{"formula": "single oxygen vacancy near the interface between (100)-oriented orthorhombic Hf0.5Zr0.5O2 and the amorphous SiO2 beneath it", "case": "5.7 Å into the orthorhombic Hf0.5Zr0.5O2 from interface 2, at a site bonded to 2 Hf + 1 Zr", "xc": "HSE", "remark": "one site in one model; a metastable level; the defect moves or rebonds away from this site; a nearby site is lower; a lower state of another sort isn't counted; this method missed its lab check", "thermodynamic transition level (+2/+1) with respect to the valence band maximum of orthorhombic Hf0.5Zr0.5O2 [eV]": 5.18, "transition level below conduction band of orthorhombic Hf0.5Zr0.5O2 (+2/+1) [eV]": 0.39, "ε(+2/+1) − E_VBM, a-SiO2 [eV]": 5.55, "depth of the (+2/+1) defect level below the conduction band edge of amorphous SiO2 [eV]": 1.93}
{"formula": "polar orthorhombic (Pca21) HfO2 with Sc on 12.5% of the cation sites and Nb on 12.5% of the cation sites", "case": "stress-free, one quasi-random Hf24Sc4Nb4O64 cell", "xc": "LDA", "remark": "not checked against measurements", "unit-cell dimension a [angstrom]": 5.164, "unit-cell parameter b [angstrom]": 4.951, "c lattice parameter [angstrom]": 4.979}